Computed values

RPBE gives niobium nitride in Fm-3m, No. 225 (relaxed [111] tensile loading at a fixed hydrostatic pressure of 8 GPa, with the pressurized crystal as the stress and strain reference) (remark: in r2SCAN the structure is unstable, or nearly so, even before it's strained) a true stress at 30% tensile strain of 69.5 GPa, a true stress at 32.5% tensile strain of 75.7 GPa, a true stress at 35% tensile strain of 81.6 GPa, a true stress at 37.5% tensile strain of 86.8 GPa, a true stress at 40% tensile strain of 91.2 GPa and a true stress at 42.5% tensile strain of 94.7 GPa.
r2SCAN meta-GGA predicts that RuAl in Pm-3m (in tension along [210], other stresses relaxed) has a true stress at 15% tensile strain of 28.5 GPa.